Calculated properties

wurtzite CoO(0001) with 5.7 bridging OH per nm² (a model of native cobalt oxide), reaction BuPO3H2 → O2P(OH)Bu* + H* (by O-H scission; BuPO3H2 = butylphosphonic acid), 1.40 nm² supercell, gas pressure 10 Pa | transition-state theory on HSE06-D3(BJ)//r²SCAN+rVV10 (remark: r2SCAN+rVV10 missed its lab check on sticking probabilities; an upper limit; no saddle was found) | log10 γ (γ = reaction probability per collision) at 250 °C: 0.0
gas-phase oxidative addition Ir(acac)(cod) + H2O → IrH(acac)(cod)(OH), acac: acetylacetonate, cod: 1,5-cyclooctadiene | transition-state theory with Eckart tunneling on ωB97M-V//ωB97X-D3(BJ) (remark: this method missed its lab check on rates; may be far slower at low pressure) | log10(k_∞/k_coll) at 100 °C: -23.8 | log10(k_∞/k_coll) at 200 °C: -19.7 | log10(k_∞/k_coll) at 300 °C: -17.1 | log10(k_∞/k_coll) at 400 °C: -15.2
bare (110) face of tungsten, reaction CoCp2 → C10H9Co* + H* (by C-H scission; CoCp2 = bis(cyclopentadienyl)cobalt), 1.13 nm² supercell, gas pressure 10 Pa | transition-state theory on rev-vdW-DF2//r²SCAN+rVV10 (remark: this method missed its lab check on sticking probabilities) | log10 γ (γ = reaction probability per collision) at 250 °C: 0.0
the gas-phase oxidative addition Rh(acac) + N2H4 → Rh(acac)(NH2)2, acac: acetylacetonate | transition-state theory with Eckart tunneling on ωB97M-V//ωB97X-D3(BJ) (remark: this method missed its lab check on rates; a ground state's spin is unsure; may be far slower at low pressure) | log10(k_∞/k_coll) at 100 °C: -8.1 | log10(k_∞/k_coll) at 200 °C: -7.5 | log10(k_∞/k_coll) at 300 °C: -7.1 | log10(k_∞/k_coll) at 400 °C: -6.7